{"formula": "titanium diboride (TiB2)", "sg": "P6/mmm", "case": "Al(i) diffusion", "xc": "RPBE on r²SCAN geometries", "remark": "not checked against measurements; may not be converged with the cell's size", "solution energy at the highest saddle point, relative to bulk Al [eV]": 11.52}